r2SCAN gives AgO₄Pu (Cmmm) a V/N of 14.1 A^3/atom.
HSE06 gives C₁₆H₁₄N₂O₄ (P1̄) a calculated E_g^dir of 3.53 eV and a calculated band gap including spin-orbit coupling of 3.53 eV.
r²SCAN+rVV10 predicts that AgBr₄Li₂Rb (I4̄2m) has an electron effective mass m* of 0.39 mₑ.
r2SCAN gives rubidium tetracyanoplatinate (Rb₂Pt(CN)₄) (Imma) an avg. Bader vol. (Rb) of 27.3 Å3, an avg. Bader vol. (Pt) of 22.1 Å3, an avg. Bader vol. (C) of 11.5 Å3 and an avg. Bader vol. (N) of 22.3 Å3.
r²SCAN+rVV10 predicts that GaLaSe₂ (Pmc2₁) has a Pugh's ductility index (B/G) of 1.64, a speed of longitudinal sound waves of 4.37 km s⁻¹, a transverse wave speed c_T of 2.53 km s⁻¹, a mean sound velocity v_m of 2.81 km s⁻¹, a Debye temperature θ_D of 288 K and a minimum lattice thermal conductivity κ_min of 0.62 W m-1 K-1.
r2SCAN predicts that Li2CrO2 (Immm) has a mean local plus induced spin moment per Cr atom of 3.76 μ_B.
r2SCAN gives ILa₅Pb₃ (P6₃/mcm) a minimum La–I interatomic distance of 3.27 Å and a minimum La–Pb interatomic distance of 3.34 Å.
r2SCAN predicts that GaInPt₅ (P4/mmm) has an unsigned quadrupole coupling constant (QCC) of Ga of 2.42 MHz and a Ga NQR frequency ν_NQR (highest line) of 1.21 MHz.
r2SCAN gives KNa₄O₅Sb (C2/m) an electron effective mass along a direction 13° from the reciprocal axis c* of 0.38 mₑ, an electron mass parallel to the b-axis of 0.41 mₑ and a m_e* at 13° from a of 0.46 mₑ.
r2SCAN gives Ca2PtSi2 (C2/m) an E_form of -0.79 eV per atom.
r²SCAN+rVV10 shifted to the HSE06 gap gives C₂H₁₂N₆O₈S₂Zn (I4̄2d) an ordinary index n_o at 589 nm (E ⊥ c) of 1.57 and a RI at 589 nm (along c) of 1.56.
r2SCAN gives Ba6Mg11F34 (P-1) a bulk modulus B of 67 GPa.
r2SCAN gives IrN₂RhSr₂ (Pmmm) a reflectivity at 450 nm of 41 %, a reflectivity at 550 nm of 41 %, a reflectivity at 633 nm of 52 % and a reflectivity at 650 nm of 55 %.
r2SCAN predicts that GaMg₄Y₅ (P4/mmm) has a bulk modulus B of 48 GPa.
r²SCAN+U gives Am₃Mn₄O₁₂Y (Pm) an avg. Bader vol. (Y) of 12.3 Å3, an avg. Bader vol. (Mn) of 7.7 Å3, an avg. Bader vol. (Am) of 16.6 Å3 and an avg. Bader vol. (O) of 12.0 Å3.
r2SCAN gives Ti6Ni16Si7 (Fm-3m) a V/N of 11.8 A^3/atom.
r²SCAN+rVV10 gives AgCuSiTe₄Zn (I4̄) an electron DOS effective mass of 0.22 mₑ, a conduction band effective density of states N_c at 300 K of 2.5e+18 cm⁻³, a CB1–CB2 separation of 0.90 eV, a hole effective mass of 0.43 mₑ, a valence-band density-of-states effective mass of 0.95 mₑ and a valence-band effective DOS at 300 K of 2.3e+19 cm⁻³.
r²SCAN+rVV10 predicts that P₂PrS₇Tl (P2₁/c) has an avg. Bader vol. (Tl) of 31.0 Å3, an avg. Bader vol. (Pr) of 19.5 Å3, an avg. Bader vol. (P) of 10.0 Å3 and an avg. Bader vol. (S) of 28.3 Å3.
r²SCAN+rVV10 gives Cl₁₀Cs₄ORu₂ (Pbca) a mean atoms-in-molecules (AIM) charge on Cs of 0.87 e, a mean atoms-in-molecules (AIM) charge on Ru of 1.50 e, a mean atoms-in-molecules (AIM) charge on O of -0.72 e and a mean atoms-in-molecules (AIM) charge on Cl of -0.58 e.
r2SCAN predicts that CaCu₄P₂ (P4₂/mnm) has a mean atoms-in-molecules (AIM) charge on Ca of 1.39 e, a mean atoms-in-molecules (AIM) charge on Cu of 0.16 e and a mean atoms-in-molecules (AIM) charge on P of -1.02 e.
r2SCAN gives Mn₂Sn₇Y₃ (Cmmm) a density of states at the Fermi energy of 0.55 per eV per atom.
r2SCAN predicts that InNb₄Ta (C2/m) has an In 5p PDOS per atom integrated over occupied states of 2.3 and a DOS-weighted average of E − E_F over occupied In 5p states of -2.68 eV.
r2SCAN gives As₄SeY₅ (Immm) an elastic constant C11 of 154 GPa, an elastic constant C12 of 26.6 GPa, an elastic constant C13 of 64.6 GPa, an elastic constant C22 of 199 GPa, an elastic constant C23 of 26.6 GPa and an elastic constant C33 of 152 GPa.
r2SCAN gives BiKNa₄O₅ (C2/m) an avg. Bader vol. (K) of 21.6 Å3, an avg. Bader vol. (Na) of 9.0 Å3, an avg. Bader vol. (Bi) of 13.5 Å3 and an avg. Bader vol. (O) of 18.7 Å3.
r²SCAN+rVV10 predicts that GeSe₃Ti (Pnma) has a bulk modulus B of 27 GPa.
r2SCAN gives zinc orthoarsenite (Zn₃As₂O₆) (Pbam) an electron DOS effective mass of 1.6 mₑ, a conduction band effective density of states N_c at 300 K of 5.3e+19 cm⁻³, a CB1–CB2 separation of 0.00 eV, a hole effective mass of 2.4 mₑ, a valence-band density-of-states effective mass of 2.1 mₑ and a valence-band effective DOS at 300 K of 7.9e+19 cm⁻³.
r2SCAN predicts that V6GaSn (Pm-3) has a reflectance dip wavelength of 660 nm and a R_min at the reflectivity dip of 54 %.
r2SCAN predicts that AsSc₃ (I4̄) has a calculated band-gap energy of 0.00 eV.
r2SCAN predicts that LuNiZn4 (P-6m2) has a mean atoms-in-molecules (AIM) charge on Lu of 1.62 e, a mean atoms-in-molecules (AIM) charge on Ni of -0.66 e and a mean atoms-in-molecules (AIM) charge on Zn of -0.24 e.
r²SCAN + spin-orbit coupling predicts that Ge₆Ir₇Mn₄ (Im3̄m) has a spin magnetization μ₀M of 0.83 T.
r2SCAN gives Al₂C₃N₆ (R3̄c) an electron eff. mass (ab plane) of 1.3 mₑ and an electron m* (∥ c) of 0.73 mₑ.
r2SCAN predicts that B₂EuRh₃ (P6/mmm) has an elastic constant C11 of 350 GPa, an elastic constant C12 of 136 GPa, an elastic constant C13 of 128 GPa, an elastic constant C33 of 378 GPa and an elastic constant C44 of 101 GPa.